DFT results

Within HSE06 on r²SCAN geometries, an extra Na atom in amorphous SiBCN with 8% H (charge +1, mean over cells) (remark: not checked against measurements; the glass is a bond-switching model; the guest binds to a flaw of the glass in some cells) is found to have an energy barrier to migrate 10 Å from the most stable site of 1.01 eV.
Within PBEsol (partly with r²SCAN force constants) + T-matrix and Boltzmann transport, Zr on C's site in 3C-SiC (F-43m) (charge +2, Zr relaxed off the site, like an interstitial beside a vacancy, no free-carrier scattering) (remark: the same calculation in r2SCAN missed its lab check on dopants that give free carriers; the defect's scattering is probably a little low; may not be converged in the phonon mesh; from a small supercell, whose images affect the defect strongly) is found to have a defect concentration for a 10% reduction in lattice thermal conductivity at 300 K of 1.2e+18 cm^-3 and a defect concentration for a 50% reduction in lattice thermal conductivity at 300 K of 2.4e+19 cm^-3.
An O atom (neighbours Zn at 1.92 Å (which has 3 O), Zn at 1.93 Å (3 O), Zn at 1.93 Å (4 O), Zn at 2.28 Å (4 O); 3.29 Å from the defect) at an O vacancy (charge +1; the missing O was bonded to 4 Zn; nearest metals Zn at 1.8 Å, Zn at 2.3 Å, Zn at 2.5 Å, Zn at 2.7 Å and Zn at 3.1 Å) in a-Ga-Zn-O (cation ratio Ga:Zn = 1:5) was studied in HSE06 on r²SCAN geometries (remark: a learned potential made the glass; it may ionize in a larger cell; this form is never the stable one in HSE06), where its s-like net spin within the atom's PAW radius equals 0.005 electrons and its p contribution to the atom's net spin in its projector augmented-wave (PAW) sphere equals 0.029 electrons.
An unsupported (110) film with a thickness of 0.68 nm, made of WSi2 (I4/mmm) (3 atomic layers, with 5.6 H atoms/nm² adsorbed in an ordered layer on the top face, 300 K, current along [1-10]) was studied in PBEsol on rescaled r²SCAN geometries (remark: not checked against measurements), where its ballistic-limit G/W equals 3.93 G₀/nm, its ballistic conductance per unit area equals 0.447 ×10¹⁵ S/m², its (G_bal/A)/(G_bal/A)_bulk equals 3.25, its fraction of bulk conductivity at the same constant scattering time equals 1.17 and its ballistic conductance normalized to the clean-film value in the same crystallographic direction equals 0.536.
Within a collision-limit estimate on ωB97M-V//PBE0-D3(BJ) with Lindemann falloff, the gas-phase reaction Nb(CH3O)5 → NbO(CH3O)4 + CH3 (remark: not checked against measurements) is found to have a log₁₀ k_ub (s⁻¹), upper bound at T = 300 °C and p(N2) = 100 Pa of -12.4.
a free-standing (-101) slab of monoclinic (P21/c) ZrO2 with 12 cation layers (bare) was studied in LDA on r²SCAN+rVV10 geometries (remark: not checked against measurements), where its specific surface energy (mean of both faces) equals 1.52 J/m², its total energy relative to the bulk m-phase (P21/c) equals 279.2 meV per cation and its absolute electrostatic potential energy difference between the vacuum regions on either side of the slab equals 0.00 eV.
A freestanding NW (wire axis ∥ [2-1-10], D = 0.75 nm) of TaN (P-6m2) (12 atoms per repeat, as Ta6N6, 300 K, current along the wire) was studied in PBEsol on rescaled r²SCAN geometries (remark: not checked against measurements; functionals differ widely on its moments), where its conductance in the ballistic limit equals 4.99 G₀, its ballistic conductance per unit area equals 0.887 ×10¹⁵ S/m², its (G_bal/A)/(G_bal/A)_bulk equals 19.1, its fraction of bulk conductivity at the same constant scattering time equals 19.5 and its relative contribution of the majority spin channel to the total ballistic conductance equals 61 %.
Within transition-state theory on rev-vdW-DF2//r²SCAN+rVV10, the reaction SiMe3(NMe2) → C5H14NSi* + H* (by C-H scission, with the H going to the surface's Cl; SiMe3(NMe2) = (dimethylamino)trimethylsilane) on Cu(100), with half a layer of Cl in fourfold hollows (c(2×2)) (1.01 nm² cell, gas at 10 Pa) (remark: this method missed its lab check on sticking probabilities; with estimated vibrations) is found to have a log10(k/s⁻¹) from the adsorbed state at 250 °C of -6.3.
A Zn atom (bonded to 4 O; 3.87 Å from the defect) at an O vacancy holding two H (charge 0; as two H on metals; the missing O was bonded to 3 In and 1 Zn; nearest metals In at 1.8 Å, Zn at 2.0 Å, In at 2.2 Å, In at 2.6 Å and Ga at 3.5 Å) in amorphous InGaZnO4 was studied in LAK on r²SCAN geometries (remark: such values missed their lab check; a learned potential made the glass; includes a lasting rearrangement of the glass), where its nuclear quadrupole coupling constant C_Q of ⁶⁷Zn equals 27.1 MHz.
SiClN(CH3)2(a) → SiN(CH3)2(a) + Cl(a) on the Si-terminated (111) face of CoSi2 was studied in harmonic transition-state theory on RPBE//rev-vdW-DF2 (remark: no saddle was found on the path), where its log10 k_fwd (s⁻¹) at 200 °C equals 10.3, its log10 k_fwd (s⁻¹) at 300 °C equals 11.2, its log10 k_fwd (s⁻¹) at 400 °C equals 11.8 and its log10 of the backward rate constant in site⁻¹ s⁻¹ at 300 °C and unit coverages equals 9.9.
Within a collision-limit estimate on CCSD(T)//PBE0-D3(BJ), the gas-phase reaction Se(NCO)2 → Se(NCO) + NCO (remark: not checked against measurements) is found to have a log10 of the upper limit to the high-pressure-limit rate constant (s⁻¹) at 200 °C of -9.4, a log10 of the upper limit to the high-pressure-limit rate constant (s⁻¹) at 300 °C of -4.6 and a log10 of the upper limit to the high-pressure-limit rate constant (s⁻¹) at 400 °C of -1.2.
Within ωB97M-V//r²SCAN+rVV10, the reaction HfCp(NMe2)3 → Hf(C5H5)(NMe2)2* + NMe2* (opening one of the surface's Si-O bonds; HfCp(NMe2)3 = (cyclopentadienyl)tris(dimethylamido)hafnium) on amorphous SiO2 with a surface F density of 4.1 nm⁻² (1.45 nm² cell) (remark: not checked against measurements; one patch of a glass that a learned potential made; the slab has a lower form) is found to have a reaction energy before product desorption, relative to the separated reactants of -1.70 eV.